Simulation summary

With DFT (PBEsol), we obtain for the band of the O-H stretch of OH bonded to Si (2 modes per cell) at the reacting site before the step O-H* + SiH3(NiPr2) → O-SiH3* + HNiPr2 on a-SiO2 with 4.1 surface OH sites per nm² (1.5 nm² cell) (remark: one small patch, and a learned potential made the glass) a mean length of the stretching bonds of 0.970 Å. With B3LYP-D4/C-PCM with 12 explicit outer waters, we obtain for aqueous [Mn(H2O)6]³⁺ (octahedral, quintet) a mean bond length from Mn to water of 2.043 Å, a mean number of hydrogen bonds donated to the outer waters of 11.7 and a mean number of hydrogen bonds accepted from the outer waters of 1.7. With binary-encounter-Bethe (BEB) theory on Hartree-Fock orbitals with an ωB97M-V threshold, we obtain for gaseous ZnClBr (name: bromochlorozinc) (remark: not checked against measurements) a total electron-impact ionization cross section at 12 eV of 0.250 Å², a total electron-impact ionization cross section at 15 eV of 1.67 Å², a total electron-impact ionization cross section at 20 eV of 4.11 Å², a total electron-impact ionization cross section at 30 eV of 7.01 Å², a total electron-impact ionization cross section at 50 eV of 9.27 Å² and a total electron-impact ionization cross section at 70 eV of 9.63 Å². With r2SCAN+rVV10, we obtain for W(CO)6 adsorbed on bare Ru(0001) (coverage 0.99 per nm², intact) (remark: at best metastable, as a reacted form is lower in r2SCAN+rVV10) a net Bader charge on the adsorbate of -1.33 e and a work function change on adsorption of 0.15 eV. With DD-r2SCAN, we obtain for C in an interstitial position in m-HfO2 (net spin 0 μB at charge 0 and 1 μB at charge -1, in a metastable form at charge 0) (remark: one charge is never the lowest (negative U)) a transition level above valence band (0/-1) of 4.13 eV and a transition level below conduction band (0/-1) of 2.45 eV. Calculations on Ni at the Σ7 (321)[-111] symmetric tilt grain boundary in bcc W (substituting on the most open W site, one solute atom per 0.94 nm²) with r2SCAN meta-GGA (remark: this method missed its lab check) yield a segregation energy from a substitutional site in bulk W (negative if bound) of -0.14 eV. Calculations on butylamine adsorbed on amorphous Si3N4, surface groups: 4.3 NH2/nm² + 4.3 NH/nm² (1.16 nm² cell, gas at 10 Pa) with transition-state theory on r2SCAN+rVV10 (remark: not checked against measurements; one patch of a glass that a learned potential made; the slab has a lower form) yield a log10 of the equilibrium fractional coverage by the intact molecule, ignoring reactions (250 °C) of -6.6. With TASK on r2SCAN+rVV10 geometries, we obtain for the Ta(110)/w-Al0.67Sc0.33N(0001)/Ta(110) capacitor in short circuit (8 cation planes thick, ordered alloy with zigzag chains of the rarer cation, bcc Ta strained to fit the film, single domain) (remark: the same calculation in HSE06 missed its lab check; the electrode is strained by up to 5.2%; an interface reacted) an electron barrier (interface that the polarization points away from) of 1.15 eV, an electron barrier (interface that the polarization points toward) of 1.30 eV, a hole barrier (interface that the polarization points away from) of 2.81 eV and a hole barrier (interface that the polarization points toward) of 2.65 eV. With r2SCAN+rVV10//rev-vdW-DF2, we obtain for the reaction Al(CH3)2* → Al(CH3)* + CH3* on Cu(111) (remark: the same calculation in rev-vdW-DF2 missed its lab check) an activation barrier from the adsorbed reactant of 0.47 eV. Calculations on the dissociation step [PtCl(H2O)3]⁺ = [PtCl(OH)(H2O)2] + H⁺ (aqueous) with r2SCAN-D4/SMD//B3LYP-D4 with 12 explicit outer waters (remark: the same calculation in ωB97M-V/SMD missed its lab check; the method's mean absolute error on like measurements is 2.6 log units) yield a pKa at 25 °C of 4.4. With HSE06 hybrid DFT, we obtain for a substitutional Y impurity in Ge a distance from the Y atom to its nearest neighbour, Ge (charge 0) of 2.75 Å, a displacement of the Y atom from the lattice site (charge 0) of 1.10 Å, a distance from the Y atom to its nearest neighbour, Ge (charge -1) of 2.79 Å and a displacement of the Y atom from the lattice site (charge -1) of 1.15 Å. With r2SCAN meta-GGA, we obtain for zinc- and hafnium-codoped wurtzite Al0.67Sc0.33N, with 4.17% and 4.17% of cation sites occupied, respectively (stress-free, one quasi-random Al28Sc16Hf2Zn2N48 cell, single domain) (remark: not checked against measurements) an elastic constant C11 of 297 GPa, an elastic constant C12 of 147 GPa, an elastic constant C13 of 132 GPa, an elastic constant C33 of 197 GPa and an elastic constant C44 of 97 GPa. With HISS, we obtain for a native O interstitial in corundum (Al2O3) (net spin 1 μB at charge -1 and 0 μB at charge -2) (remark: one charge is never the lowest (negative U); such values missed their lab check) an emission width at 0 K (electron capture at charge -1) of 0.89 eV and an emission width at 0 K (hole capture at charge -2) of 0.80 eV. Calculations on AlH2* → AlH* + H* on Al/Ni-terminated NiAl(110) with harmonic transition-state theory on r2SCAN+rVV10//rev-vdW-DF2 (remark: the same calculation in rev-vdW-DF2 missed its lab check on barriers) yield a log10 of the forward rate constant in s⁻¹ (200 °C) of 12.4, a log10 of the forward rate constant in s⁻¹ (300 °C) of 12.6, a log10 of the forward rate constant in s⁻¹ (400 °C) of 12.7 and a log10 of the backward rate constant in s⁻¹ (300 °C, per site at unit coverages) of 11.2. Calculations on the reaction Zn(C2H5)2(g) → ZnC2H5* + C2H5* (dissociative adsorption; ZnC2H5 goes to the P atom and C2H5 to the In atom) at two bonded surface atoms (bare In and bare P) on clean InP(111)A-2×2 (1.80 nm² cell) with r2SCAN+rVV10 (remark: this method missed its lab check on barriers) yield an activation barrier (from the adsorbed state) of 0.10 eV, a transition-state energy (relative to the separated reactants) of -0.67 eV, a reverse barrier of 1.51 eV and an overall barrier (largest rise from any state to a later one) of 0.10 eV. Calculations on a threefold-coordinated Si defect (bonded to three Si) to which Cl is added, near the interface of HfO2 on (001)-oriented Si (0.7 Å into the Si from interface 2, the lower (001) face of Si against HfO2) with HSE06 hybrid DFT (remark: one site in one model; the passivant also bonds to other atoms) yield a net spin moment (charge state 0) of 0.00 μB, a length of the Cl atom's shortest bond, to Si (charge state 0) of 2.139 Å and an intrinsic atomic orbital (IAO) charge of the Cl atom (charge state 0) of -0.20 e. With rev-vdW-DF2, we obtain for the reaction PH2* → PH* + H* on Al-terminated θ-CuAl2(001) a P-H distance in the transition state (breaking bond) of 1.64 Å, a magnitude of the transition state's imaginary frequency (rigid slab) of 345 cm-1, a net Bader charge on the adsorbate in the transition state of -1.29 e and a zero-point correction to the forward barrier of -0.11 eV. Calculations on a Zn atom (neighbours O at 1.88, 1.95 and 2.05 Å; H at 1.75 Å; nearest metal Zn at 2.62 Å; 1.75 Å from the defect) at an O vacancy holding two H (charge 0; as two H on metals; the missing O was bonded to 1 In, 1 Ga and 2 Zn; nearest metals Ga at 1.8 Å, Zn at 2.0 Å, In at 2.2 Å, Zn at 2.3 Å and In at 3.6 Å) in non-crystalline InGaZnO4 formed by cooling at 270 kelvin per picosecond with HSE06 on r2SCAN geometries (remark: such values missed their lab check; a learned potential made the glass) yield a quadrupole coupling C_Q of ⁶⁷Zn of 22.9 MHz and a field-gradient asymmetry η of 0.83. With scalar-relativistic MP2, we obtain for a single gas-phase pair of neutral Si and Ge atoms (lowest electronic state found, relative to the separate atoms) (remark: not checked against measurements) an interaction energy (1.8 Å apart) of -1.103 eV and an interaction energy (2 Å apart) of -2.395 eV. With B2GP-PLYP-D3(BJ)//ωB97X-D3(BJ), we obtain for the gas-phase dissociative ionization e⁻ + AlMe(NEtMe) → Al(NEtMe) + CH3⁺ + 2 e⁻ (remark: not checked against measurements) a thermochemical threshold energy at 0 K of 11.41 eV. With harmonic transition-state theory on RPBE//rev-vdW-DF2, we obtain for the reaction Mo((CH3)3CN)2(N(CH3)2)* → Mo((CH3)3CN)(N(CH3)2)* + (CH3)3CN* on Mo(321) (remark: a ligand is bound by another atom than usual) a log10 of the backward rate constant in s⁻¹ (300 °C, per site at unit coverages) of -4.4. Calculations on the aqueous oxidation of the Si-H bond of Si(NH2)3-H (a cluster model of hydrogen-rich nitride or polysilazane) by H2O2 (3 further explicit waters, etchant at 1 mol/L, multistep oxidation) with ωB97M-V/SMD//B3LYP-D4 (remark: this method missed its lab check) yield an electronic energy of the fourth transition state relative to the separated reactants (2 H transfers) of -25.9 kJ/mol, an electronic energy of the fourth intermediate relative to the separated reactants (adduct) of -97.8 kJ/mol and an electronic energy of the product complex relative to the separated reactants of -532.9 kJ/mol. With binary-encounter-Bethe (BEB) theory on Hartree-Fock orbitals with an ωB97M-V threshold, we obtain for gaseous ZrCl3(SMe) (name: trichloro(methanethiolato)zirconium) (remark: not checked against measurements; Hartree-Fock's electronic state may differ from DFT's) a total electron-impact ionization cross section at 10 eV of 0.0326 Å², a total electron-impact ionization cross section at 12 eV of 0.424 Å², a total electron-impact ionization cross section at 15 eV of 2.23 Å², a total electron-impact ionization cross section at 20 eV of 6.87 Å², a total electron-impact ionization cross section at 30 eV of 12.9 Å² and a total electron-impact ionization cross section at 50 eV of 17.7 Å². Calculations on an isolated W adatom at a close-packed step edge of Ag(100) with transition-state theory on PBEsol with r2SCAN+rVV10's prefactor (remark: the same calculation in r2SCAN+rVV10 missed its lab check on barriers; the adatom is metastable, as it's lower once it enters or rearranges the surface; the prefactor is assumed, and may be tenfold off) yield a rate per path of descending the step by exchange (25 °C) of 2e+07 s⁻¹, a rate per path of descending the step by exchange (100 °C) of 2.1e+08 s⁻¹, a rate per path of descending the step by exchange (250 °C) of 3e+09 s⁻¹ and a rate per path of descending the step by exchange (400 °C) of 1.3e+10 s⁻¹.